Simulation summary

The (11-20) facet of TiLiCsF6 (space group P312, No. 149) (5.3 Å film) was studied in DFT (PBEsol), where its E_vac − E_VBM equals 8.72 eV. Within r2SCAN meta-GGA, a mercury dopant on a zinc site (HgZn) (site 1 of 2) in Zn4Zr5Sc (space group P4/mmm, No. 123) (1 in 16) is found to have a ΔE_sub of 0.32 eV. Within HSE06 hybrid DFT, the (11-20) facet of AlCoIr2 (space group P3m1, No. 156) (6.8 Å film) is found to have a net magnetic moment μ of 0.52 Bohr magnetons per atom. A neutral iridium monovacancy (VIr) (next to 8 Ir and 4 Rh) in Rh2Ir3 (space group I4/mmm, No. 139) (25-atom cell) was studied in HSE06 hybrid DFT, where its electronic DOS in a window of about ±0.4 eV centered on the Fermi energy equals 0.797 states/eV per atom. The (11-20) facet of iridium monoboride (space group P-6m2, No. 187) (7.5 Å film) was studied in r2SCAN meta-GGA, where its electron work function equals 5.41 eV. PbGeSi2C2Sn2 (space group C2) was studied in DFT (PBEsol) (remark: doubtful: it relaxed to a cell whose proportions differ from the given one's by over 8%), where its atomic volume equals 19.2 A^3/atom. Within vdW-DF-cx, a neutral Hf-on-Nb antisite in HfNbTe4 (space group P-3m1) (24-atom cell) is found to have an electronic DOS in a window of about ±0.4 eV centered on the Fermi energy of 0.471 states/eV per atom. Fe substituting for Mn in CoMnO3 (space group R-3) (1 in 8) was studied in r2SCAN meta-GGA (remark: doubtful), where its largest local magnetic moment (spin contribution) equals 3.827 μ_B. Within DFT (PBEsol), the (11-20) surface of CsRhSe2 (space group R3m) (7.8 Å film) is found to have an E_surf of 0.52 J/m^2. InGa2BP4 (space group Amm2) was studied in DFT (PBEsol), where its atomic volume equals 19.1 A^3/atom. Within PBEsol+D3, the (100) surface of Cd2OSe (space group Pnma) (6.0 Å film) is found to have an E_vac − E_VBM of 5.09 eV. Within vdW-DF2, Fe2P-type Pd2Ge is found to have an atomic volume of 17.2 A^3/atom. Within HSE06 hybrid DFT, SnBaS3 (space group C2/m, No. 12) is found to have an atomic volume of 29.0 A^3/atom. Within rVV10, a (010) thin film of Sc3Sb2Te (about 12 Å thick ({110} on the underlying cubic axes), with Nb for the outermost Sb) is found to have an electronic DOS in a window of about ±0.2 eV centered on the Fermi energy of 1.491 states/eV per atom. Within r2SCAN meta-GGA, a neutral zinc monovacancy (VZn) (site 3 of 3) in Zn11Ca (space group I41/amd, No. 141) (24-atom cell, Ca-rich) is found to have a formation energy E_f of 0.63 eV. AlIn5As3Sb3 (space group Pm, No. 6) was studied in r2SCAN meta-GGA, where its computed E_gap (HOMO-LUMO) equals 0.079 eV. A zinc dopant on an aluminum site (ZnAl) (site 1 of 2) in Al3Ga2In2Sb7 (space group Imm2, No. 44) (1 in 6) was studied in SevenNet-0+D3(BJ) (machine-learned potential), where its ΔE_sub equals 0.10 eV. Within BLYP, the (10-10) surface of Cs2Sb2Al2O7 (space group P-3m1) (9.9 Å film) is found to have an E_vac − E_VBM of 3.36 eV. Within r2SCAN meta-GGA, the (100) facet of NiPdCaP2 (space group I-4m2, No. 119) (6.0 Å film) is found to have an E_surf of 1.13 J/m^2. Within PBEsol+DMFT, V6Mo (space group P-1) is found to have a largest persistent d-electron local moment in the paramagnet of 0.316 μ_B, a largest instantaneous d-shell moment m_inst of 1.909 μ_B and a quasi-particle mass in units of the bare band mass of 1.319. Within HSE06 hybrid DFT, a bismuth dopant on a silicon site (BiSi) (next to 2 C) in ordered Sn0.5Si2Ge1.5C (space group Cm, No. 8) (1 in 12) (remark: doubtful: it includes the strain energy of another functional's geometry) is found to have a ΔE_sub of 1.23 eV. TiSc2O5 (space group Cmcm, No. 63) was studied in rigid-ion Morse (force field) (remark: without LO-TO splitting), where its highest phonon wavenumber at q = 0 (without LO–TO splitting) equals 871 cm⁻¹. Within DFT (PBEsol), Cd substituting for Au in Au4Ag (space group C2/m) (1 in 24) is found to have a ΔE_sub of -0.43 eV. Within PET-OMAD-S (machine-learned potential), the (11-20) facet of GaRhLa (space group P63/mmc, No. 194) (6.5 Å film) (remark: doubtful: the cell's symmetry or starting geometry may have kept it from a lower structure) is found to have an E_surf of 1.16 J/m^2. InSiS3 (space group P-31m) was studied in DFT-LDA, where its atomic volume equals 20.7 A^3/atom. Mo4V5 (space group I4/mmm, No. 139) was studied in r2SCAN meta-GGA, where its formation energy from the elements equals -0.11 eV atom⁻¹. The (10-10) facet of YKTe2 (space group R-3m, No. 166) (10.2 Å film) was studied in r2SCAN meta-GGA, where its electron work function equals 3.47 eV. Within r2SCAN+D3(BJ), a scandium dopant on an yttrium site (ScY) (next to 1 Sn, 6 Y and 7 Zn) in SnZn5Y6 (space group Immm, No. 71) (16.7% Sc) is found to have an electronic DOS in a window of about ±0.4 eV centered on the Fermi energy of 0.643 states/eV per atom. Within HSE06 hybrid DFT, a lead dopant on a germanium site (PbGe) (site 9 of 13) in ordered Ge0.8125Si0.1875 (space group R3m, No. 160) (1 in 39) is found to have a computed largest spacing between adjacent energy levels near the Fermi level of 0.734 eV and a computed E_gap (HOMO-LUMO) of 0.734 eV. A lithium dopant on a niobium site (LiNb) in A15 Nb3Te (16.7% Li) was studied in revTPSS, where its electronic DOS in a window of about ±0.4 eV centered on the Fermi energy equals 0.684 states/eV per atom. Within r2SCAN+SOC, a copper dopant on a gold site (CuAu) in Al2Ag3Au3 (space group P-62m, No. 189) (1 in 9) is found to have an electronic DOS in a window of about ±0.4 eV centered on the Fermi energy of 0.207 states/eV per atom. Ti3Pt2NiGe3 (space group Imm2) was studied in DFT (PBEsol), where its shear modulus (VRH average) equals 70.58 GPa, its Young's modulus (Voigt–Reuss–Hill average) equals 185.2 GPa, its νH equals 0.312, its polycrystalline longitudinal sound velocity equals 5.322 km s⁻¹ and its transverse acoustic velocity vT in polycrystalline form equals 2.784 km s⁻¹.